Computed values

At the r2SCAN+rVV10 level, BaCdSe$_2$ (space group Pnma) shows a theoretical density of 5.72 g/cc, an energy above the convex hull of competing phases of 22 meV per atom and a cohesive energy of 3.80 eV per atom.
At the r2SCAN+rVV10 level, Au$_3$Cs$_4$H$_2$N (space group Amm2) shows a theoretical density of 6.69 g/cc, an energy above the convex hull of competing phases of 15 meV per atom and a cohesive energy of 2.76 eV per atom.
According to DFT-r2SCAN, Cs$_2$F$_6$Ge (space group Fm$\bar{3}$m) has a theoretical density of 4.15 g/cc and a cohesive energy of 4.19 eV per atom. Experimentally, it has a density of 4.1 g/cm³ (I1_1).
At the r2SCAN+rVV10 level, HgHfS2 (space group R-3m) shows a theoretical density of 7.54 g/cc, an energy above the convex hull of competing phases of 41 meV per atom and a cohesive energy of 4.71 eV per atom.
According to r2SCAN+U+rVV10, K2Mn5Cl12 (space group C2/m) has a theoretical density of 2.52 g/cc and an energy above the convex hull of competing phases of 29 meV per atom.
According to DFT-r2SCAN, FeIr$_4$Zr (space group I4/mmm) has a theoretical density of 17.18 g/cc, an energy above the convex hull of competing phases of 32 meV per atom, a cohesive energy of 7.04 eV per atom and a Fermi-level density of states of 0.51 per eV per atom.
According to r2SCAN+rVV10, Cu2WO4 (space group C2/c) has a theoretical density of 7.25 g/cc and a cohesive energy of 5.52 eV per atom.
At the r2SCAN+U level, BiFeLaNaO$_6$ (space group P2$_1$) shows a theoretical density of 6.77 g/cc.
According to DFT-r2SCAN, Ni2Al (space group Cmmm) has a theoretical density of 7.13 g/cc, an energy above the convex hull of competing phases of 22 meV per atom, a cohesive energy of 4.79 eV per atom and a Fermi-level density of states of 0.46 per eV per atom.
According to DFT-r2SCAN, CrO$_4$W (space group C2/m) has a theoretical density of 7.95 g/cc, an energy above the convex hull of competing phases of -23 meV per atom and a cohesive energy of 6.15 eV per atom.
At the r2SCAN+rVV10 level, NaSe$_5$TlZr$_2$ (space group P2$_1$/m) (no spin) shows a theoretical density of 5.45 g/cc and a cohesive energy of 4.56 eV per atom.
According to DFT-r2SCAN, Ca$_7$N$_9$NbSi$_2$ (space group P2$_1$/m) has a theoretical density of 3.46 g/cc, an energy above the convex hull of competing phases of -33 meV per atom and a cohesive energy of 5.26 eV per atom.